Calculated properties

[r2SCAN ΔSCF] 2H-WSe2 [P63/mmc], vacancy of W, 2H polytype, at the measured lattice, charge 0, atom: W with 6 Se at 2.44 to 2.56 Å, 3.3 Å from the defect (remark: such values missed their lab check, which had only other elements; the ground state's spin is unsure; less sure, as charge may have moved towards the hole): core-level W 4f binding-energy shift (relative to the perfect crystal) = 0.16 eV, final-state (screening) part of the W 4f shift (relative to the perfect crystal) = -0.06 eV